According to HSE06 + transition-state theory with a kT/h prefactor, a Ge DB (Si3≡Ge•) near the relaxed-Si0.75Ge0.25(001)/SiO2 interface (0.5 Å into the Si0.75Ge0.25 from interface 2, total charge 0, reaction: Ge• + H2 → Ge-H + H) (remark: one path at one site in one model; the released atom ends up bonded, not free; this method missed its lab check) has a log10 of the ZPE-corrected reverse rate constant in s⁻¹ at 125 °C of 2.2 and a log10 of the ZPE-corrected reverse rate constant in s⁻¹ at 400 °C of 6.8.
At the HSE06 + transition-state theory with a kT/h prefactor level, a Si dangling bond (backed by two Si and one Ge) near the interface of HfO2/SiO2 on Si0.75Ge0.25(001) strained to Si (0.4 Å into the Si0.75Ge0.25 from interface 1, the upper (001) face of Si0.75Ge0.25 against SiO2, total charge +1, reaction: Si-H + H in a bond of the channel → bare Si + H2) (remark: one path at one site in one model; this method missed its lab check) shows a log10 of the ZPE-corrected reverse rate constant in s⁻¹ at 125 °C of 5.8 and a log10 of the ZPE-corrected reverse rate constant in s⁻¹ at 400 °C of 8.9.
At the r²SCAN + transition-state theory with a kT/h prefactor level, oxygen vacancy near the a-SiO2/a-InGaZnO4 interface (model 2) (0.4 Å into the amorphous SiO2 from interface 1, total charge +1, reaction: H in the O vacancy → the vacancy + H on a nearby anion) (remark: one path at one site in one model; may include a change elsewhere in the stack; the products have a lower arrangement; not checked against measurements) shows a log10 of the ZPE-corrected reverse rate constant in s⁻¹ at 125 °C of 3.6 and a log10 of the ZPE-corrected reverse rate constant in s⁻¹ at 400 °C of 7.7.
At the HISS + transition-state theory with a kT/h prefactor level, V_N defect in the interface region of Si2N2O on Si(001) (1.4 Å into the amorphous Si2N2O from interface 1, total charge +2, reaction: H in the N vacancy → the vacancy + H on a nearby anion) (remark: one path at one site in one model; the products have a lower arrangement; not checked against measurements) shows a log10 of the ZPE-corrected reverse rate constant in s⁻¹ at 125 °C of 4.3 and a log10 of the ZPE-corrected reverse rate constant in s⁻¹ at 400 °C of 8.0.